crystal & symmetry & case & theory & calculated energy gap [eV] \\
\hline
(101) AgY$_3$Zn$_2$ surface & No. 123 & 6.7 Å thick layer & DFT-LDA & 0.00 \\
(110) Mn$_4$Si$_2$Y surface & No. 65 & 14.7 Å thick layer & DFT (PBEsol) & 0.00 \\